We ran DFT-r2SCAN on the near-interface Si_C centre for SiO2 on the polar faces of 4H-SiC, interface model 3 (0.7 Å into the 4H-SiC from interface 1, the Si face, (0001), of 4H-SiC against SiO2, at a site bonded to 4 Si, Fermi level at the VBM of 4H-SiC, against Si and graphite) (remark: one site in one model; not checked against measurements) and found that its formation energy (q = +2) is 3.43 eV and its formation energy (q = 0) is 2.73 eV.

We ran rev-vdW-DF2 on the band of the bend of CH bonded to two C and Ru (mixed with the bend of CH bonded to two C; the 2nd highest in wavenumber of 6 such; one mode per cell) at the reacting site after the step RuCp2 → Ru(C5H5)* + C5H5* on bare Al(111) (1.1 nm² cell) (remark: such values missed their lab check in r2SCAN+rVV10; the product may have lower forms) and found that its ν̃_harm is 1238 cm-1.

We ran HSE06 (partly with r2SCAN force constants) + T-matrix on Fe in an interstitial position in monoclinic hafnium dioxide (net charge: +3, number of unpaired electrons: 3) (remark: not checked against measurements; the defect's scattering is probably a little low; a charged defect's resonance can depend on the cell's size; leaves out scattering by the defect's spin or reorientation; the host's anharmonic force constants fit less well than usual) and found that its f_res,min from the phonon scattering phase shifts, sharp or broad resonance is 4.6 THz.

We ran HSE06 ΔSCF on r2SCAN+rVV10 geometries on a surface O atom (bonded to 5 Mg, and to B of the adsorbate; 0.2 Å above the adsorbate-free surface's top heavy atom) beside intact adsorbed BF3 on bare MgO(100) (coverage 0.71 per nm²) (remark: its lab check passed, but had no case like this) and found that its O 1s binding energy (referenced to the vacuum level of the adsorbate-free surface, calibrated to one measured line) is 535.76 eV and its O 1s relative binding energy (substrate line set to zero) is 2.06 eV.

When an O atom (bonded to 2 In and 2 Ga; 4.00 Å from the defect) at interstitial H (charge -1; as H on metal; nearest metals Ga at 1.5 Å, In at 2.5 Å, Ga at 2.6 Å, Ga at 3.1 Å and In at 3.4 Å) in amorphous In-Ga oxide (In:Ga = 2:1) is calculated with LAK on r2SCAN geometries (remark: such values missed their lab check; a learned potential made the glass; usually not the lowest form at this charge; includes a lasting rearrangement of the glass), the NQCC C_Q for ¹⁷O is 3.21 MHz.

We ran RPBE on r2SCAN geometries on Hf solute in cubic purple gold (AuAl2) (Fm-3m) (chemical-potential range limited by precipitation of the pure elements or by vacancies forming spontaneously, without other compounds as competing phases) (remark: the same calculation in r2SCAN missed its lab check) and found that its equilibrium activation energy Q for diffusion via Al vacancies in the Au-rich limit, measured from its lowest-energy site is 1.57 eV and its Al-rich equilibrium activation enthalpy of diffusion via V_Al, with its most stable site as the zero of energy is 2.19 eV.

We ran ωB97M-V//ωB97X-D3(BJ) on the gas-phase ligand exchange NbH3Cp2 + Al(CH3)3 → NbH3(CH3)Cp + Al(CH3)2Cp (remark: not checked against measurements) and found that its ΔrH(298 K) is 214.1 kJ mol⁻¹, its Gibbs free energy of reaction at 100 °C and 1 bar is 197.3 kJ mol⁻¹, its Gibbs free energy of reaction at 200 °C and 1 bar is 192.8 kJ mol⁻¹, its Gibbs free energy of reaction at 300 °C and 1 bar is 188.1 kJ mol⁻¹ and its Gibbs free energy of reaction at 400 °C and 1 bar is 183.4 kJ mol⁻¹.

We ran ωB97M-V/C-PCM//B3LYP-D4 on the aqueous cleavage of the Si-Si bond of SiF3-SiH(SiH3)2 (a cluster model of silicon) by HF2⁻ (3 further explicit waters, etchant at 1 mol/L, associative path) (remark: this method missed its lab check) and found that its reactant-complex free energy at 25 °C, referenced to the free reactants is 27.5 kJ mol⁻¹, its free energy of intermediate 1 (adduct) at 25 °C with respect to the separated reactants is -16.9 kJ mol⁻¹, its ΔG(TS2, Si–F formation + H transfer) vs. separated reactants at 25 °C is 8.2 kJ mol⁻¹, its ΔG of the second intermediate vs. separated reactants (adduct, 25 °C) is -0.6 kJ mol⁻¹, its Gibbs energy of the third transition state relative to the separated reactants (Si-Si breaks and 2 H transfers, 25 °C) is 35.6 kJ/mol and its Gibbs free energy change from the separated reactants to the product complex at 25 °C is -138.6 kJ mol⁻¹.